Calculated properties

Q: What does transition-state theory on RPBE//r2SCAN+rVV10 give for the reaction H* + H* → H2(g) (recombinative desorption) at two neighbouring top atoms (Ga-H and Ga-H) on H-covered Al₀.₅Ga₀.₅N(0001) (H on three top atoms in four, 1.02 nm² cell) (remark: r2SCAN+rVV10 missed its lab check on barriers; one random arrangement of the alloy)?
A: The log10 of the rate constant of crossing the barrier in s⁻¹ (700 °C) is 2.8, the log10 of the rate constant of crossing the barrier in s⁻¹ (900 °C) is 4.9 and the log10 of the rate constant of crossing the barrier in s⁻¹ (1100 °C) is 6.3.

Q: What does DD-r2SCAN give for a defect pair of Cl at the O position and a vacant O site in cuprite (Cu₂O) (in its lowest form at each charge) (remark: not checked against measurements)?
A: The lowest principal value of the elastic dipole (positive if it expands the crystal) (charge +1, Fermi level at the valence band top) is -0.1 eV, the middle principal value of the elastic dipole (positive if it expands the crystal) (charge +1, Fermi level at the valence band top) is 0.0 eV and the highest principal value of the elastic dipole (positive if it expands the crystal) (charge +1, Fermi level at the valence band top) is 0.8 eV.

Q: What does PBE0-D3(BJ) on r2SCAN+rVV10 geometries give for the reaction Si-CH3 + CH3OH → Si-OCH3 + CH4 of one molecule with one Si-CH3 bond in OSG (SiCOH) with one methyl group per three Si atoms (modeled as Si₃₀C₁₀O₅₅H₃₀) (at one 1.83 Å bond picked for a low transition state, with the attacked Si bonded to 3 O and 1 C, and the leaving C to 3 H and 1 Si at angles of 108°, 112° and 113° to the bond) (remark: not checked against measurements; the glass is a bond-switching model)?
A: The energy of the molecule beside the bond before it reacts (relative to the free gas and the empty glass) is -0.47 eV.

Q: What does PBEsol ΔSCF on r2SCAN+rVV10 geometries give for a surface Hf atom (bonded to 5 O, and to F of the adsorbate; 1.4 Å below the adsorbate-free surface's top heavy atom) beside intact adsorbed CHF3 on clean (001)-oriented monoclinic HfO₂ surface (coverage 0.95 per nm²) (remark: its lab check passed, but had no case like this; the surface is metastable, as it has a lower form; a bond of the surface opens; less sure for a transition metal in a compound)?
A: The core-level Hf 4f7/2 binding-energy shift (relative to the substrate's own line) is 0.29 eV.

Task: estimate the PBEsol result for diffusion of the pair of substitutional W and a vacancy on Al sites along the (211) twin boundary in θ-CuAl2 (remark: not checked against measurements; a lower path may exist).
Answer: migration barrier (along [01-1]) 1.61 eV, migration barrier (in the plane, perpendicular to [01-1]) 1.61 eV, migration barrier in the easiest direction minus the bulk's 0.43 eV and migration barrier in the easiest direction minus the bulk's, plus the segregation energy -0.59 eV

Task: estimate the ωB97X-D3(BJ) result for the transition state of the gas-phase insertion SiH(N(CH3)2)3 + SiF2 → CH3N(CH3)Si(N(CH3)2)(SiHF2)N(CH3)CH3 (singlet path).
Answer: magnitude of the imaginary frequency 354 cm-1 and total Hirshfeld charge on the first reactant's atoms 0.18 e

Task: estimate the rev-vdW-DF2 result for a single Mg adatom on θ-TaN(0001) where NH fills every position of the next N (remark: an idealized termination).
Answer: distance to the nearest N atom (at its lowest site) 2.05 Å, height above the clean surface's outermost atom (at its lowest site) 0.23 Å, Bader charge (at its lowest site) 1.28 e and magnitude of its Hirshfeld spin moment (at its lowest site) 0.32 μB

Q: What does r2SCAN give for Al/Mo co-substituted Pca2₁ HfO₂ (Al on 12.5% of cation sites, Mo on 6.25% of cation sites) (stress-free, one quasi-random Hf26Al4Mo2O64 cell, uniform polarization reversal with oxygen crossing the cation planes, through Pbcm) (remark: the same calculation in r2SCAN+rVV10 missed its lab check; real films switch at far lower fields)?
A: The intrinsic coercive field from the path's steepest slope (forward) is 16.2 MV/cm and the intrinsic coercive field from the path's steepest slope (backward) is 17.8 MV/cm.